Calculated properties

We ran r2SCAN on Pd₁₂In₃Sn in P4/mmm and found that its colour CIELAB (L*) is 85, its colour CIELAB (a*) is 1, its colour CIELAB (b*) is 4 and its colour CIELAB (C*) is 4.
When TaNb₅Mo₆ in Immm is calculated with r2SCAN, the colour CIELAB (L*) is 78, the colour CIELAB (a*) is 3, the colour CIELAB (b*) is -2 and the colour CIELAB (C*) is 4.
When LaRuGeN in P4/nmm is calculated with r2SCAN, the colour CIELAB (L*) is 67, the colour CIELAB (a*) is -2, the colour CIELAB (b*) is 2 and the colour CIELAB (C*) is 3.
When Ta₄Nb₂W₃ in P3̄m1 is calculated with r2SCAN, the colour CIELAB (L*) is 78, the colour CIELAB (a*) is 0.00, the colour CIELAB (b*) is 2 and the colour CIELAB (C*) is 2.
We ran r2SCAN on SrAg₂BS₄ in I4̄2m and found that its colour CIELAB (L*) is 40, its colour CIELAB (a*) is 6, its colour CIELAB (b*) is -10 and its colour CIELAB (C*) is 12.
When Ag₅ZnGa₄ in C2/m is calculated with r2SCAN, the colour CIELAB (L*) is 90, the colour CIELAB (a*) is -1, the colour CIELAB (b*) is 1 and the colour CIELAB (C*) is 1.
We ran r2SCAN on Ag₅Au₆Zn in Cmmm and found that its colour CIELAB (L*) is 93, its colour CIELAB (a*) is -4, its colour CIELAB (b*) is 32 and its colour CIELAB (C*) is 32.
When La₂NiRh₃ in R3̄m is calculated with r2SCAN, the colour CIELAB (L*) is 79, the colour CIELAB (a*) is 5, the colour CIELAB (b*) is 3 and the colour CIELAB (C*) is 6.
When YCo₂Al₁₀ in Cmcm is calculated with r2SCAN, the colour CIELAB (L*) is 83, the colour CIELAB (a*) is 0.00, the colour CIELAB (b*) is 2 and the colour CIELAB (C*) is 2.
When VFeRhIr in I4̄m2 is calculated with r2SCAN, the colour CIELAB (L*) is 84, the colour CIELAB (a*) is -1, the colour CIELAB (b*) is -2 and the colour CIELAB (C*) is 2.
We ran r2SCAN on YbIn₃ in Pm3̄m and found that its colour CIELAB (L*) is 92, its colour CIELAB (a*) is 0.00, its colour CIELAB (b*) is 1 and its colour CIELAB (C*) is 1.
We ran r2SCAN on BaNiRhZn in R3m and found that its colour CIELAB (L*) is 75, its colour CIELAB (a*) is 1, its colour CIELAB (b*) is -2 and its colour CIELAB (C*) is 2.
When Rh₅CuIn₆ in P2/m is calculated with r2SCAN, the colour CIELAB (L*) is 74, the colour CIELAB (a*) is 2, the colour CIELAB (b*) is 7 and the colour CIELAB (C*) is 7.
When Pd₅AuAs₂ in Immm is calculated with r2SCAN, the colour CIELAB (L*) is 80, the colour CIELAB (a*) is 3, the colour CIELAB (b*) is 9 and the colour CIELAB (C*) is 10.
We ran r2SCAN on Sc2Zn4Al3 in Cmce and found that its colour CIELAB (L*) is 81, its colour CIELAB (a*) is 1, its colour CIELAB (b*) is 2 and its colour CIELAB (C*) is 3.
When CaPd₂Si₂ in P4/nmm is calculated with r2SCAN, the colour CIELAB (L*) is 86, the colour CIELAB (a*) is -2, the colour CIELAB (b*) is 13 and the colour CIELAB (C*) is 13.
When Ba₂Mg₆In in C2/m is calculated with r2SCAN, the colour CIELAB (L*) is 85, the colour CIELAB (a*) is 0.00, the colour CIELAB (b*) is 1 and the colour CIELAB (C*) is 1.
When Ca₂IrSi₂ in C2/m is calculated with r2SCAN, the colour CIELAB (L*) is 72, the colour CIELAB (a*) is 0.00, the colour CIELAB (b*) is -1 and the colour CIELAB (C*) is 1.
When Zr₂VAl in P4/mmm is calculated with r2SCAN, the colour CIELAB (L*) is 79, the colour CIELAB (a*) is 0.00, the colour CIELAB (b*) is -3 and the colour CIELAB (C*) is 3.
When InSnO₂ in R3̄m is calculated with r2SCAN, the colour CIELAB (L*) is 82, the colour CIELAB (a*) is -1, the colour CIELAB (b*) is 15 and the colour CIELAB (C*) is 15.
When PdPtAgAl in P4mm is calculated with r2SCAN, the colour CIELAB (L*) is 82, the colour CIELAB (a*) is 4, the colour CIELAB (b*) is 7 and the colour CIELAB (C*) is 8.
When Ag₂In₂Bi in P4/mbm is calculated with r2SCAN, the colour CIELAB (L*) is 92, the colour CIELAB (a*) is -1, the colour CIELAB (b*) is 1 and the colour CIELAB (C*) is 2.
When AgPdSnSe₄ in Imma is calculated with r2SCAN, the colour CIELAB (L*) is 65, the colour CIELAB (a*) is 4, the colour CIELAB (b*) is 2 and the colour CIELAB (C*) is 4.
We ran r2SCAN on Ba₂SrPd₂ in Immm and found that its colour CIELAB (L*) is 70, its colour CIELAB (a*) is 3, its colour CIELAB (b*) is -3 and its colour CIELAB (C*) is 4.